First-principles data

With LC-ωPBE-D3(BJ)/SMD//B3LYP-D4, we obtain for the aqueous cleavage of the B-O bond of B(OH)F-OSi(OH)3 (a cluster model of borosilicate glass) by water (helped by H3PO4) (3 further explicit waters, etchant at 1 mol/L, an alternative to the lowest path found, associative path) (remark: this method missed its lab check) a Gibbs energy barrier at 25 °C (largest rise from the reactants or any minimum reached first) of 62.4 kJ/mol. Calculations on the aqueous cleavage of the Sn-O bond of Sn(OH)3-OGa(OH)2(H2O) (a cluster model of an oxide of In, Ga, Zn or Sn, such as IGZO or ITO) by HF2⁻ (with 3 extra explicit water molecules and 1 M etchant, route where the new group first attaches to the metal) with PBE0-D3(BJ)/SMD//B3LYP-D4 (remark: this method missed its lab check; the metal has fewer neighbors than in many solids, so may react far more easily than its film; the metal may hold too few waters; ωB97M-V's barriers on metals are below measured ones; forms with a further bridge, which can be much lower, were left out) yield a Gibbs energy barrier at 25 °C (largest rise from the reactants or any minimum reached first) of 42.3 kJ/mol and a log10 of the Eyring rate per bond in s⁻¹ (25 °C, 1 mol/L of etchant) of 5.4.